Computed values

According to LAK on r2SCAN geometries, an O atom (bonded to 2 In and 2 Ga; 3.09 Å from the defect) at an O vacancy holding one H (charge -1; as H on metal; the missing O was bonded to 1 In and 3 Ga; nearest metals Ga at 1.5 Å, Ga at 2.1 Å, Ga at 2.1 Å, In at 2.3 Å and In at 3.5 Å) in amorphous In-Ga oxide (In:Ga = 1:5) (remark: such values missed their lab check; a learned potential made the glass; metals trap two of the electrons, and in HSE06 such forms are almost never as stable as charge +1) has a ¹⁷O QCC (C_Q) of 2.86 MHz.
According to harmonic transition-state theory on r2SCAN+rVV10//rev-vdW-DF2, the reaction CH3N(CH3)CCH2* → CH3N(CH3)CCH* + H* on Al/Ni-terminated NiAl(110) (remark: the same calculation in rev-vdW-DF2 missed its lab check on barriers) has a log₁₀ of the forward rate constant kf (s⁻¹) at 200 °C of 7.2, a log₁₀ of the forward rate constant kf (s⁻¹) at 300 °C of 8.5, a log₁₀ of the forward rate constant kf (s⁻¹) at 400 °C of 9.4 and a log10 kb (s⁻¹ per site, unit coverages) at 300 °C of 6.2.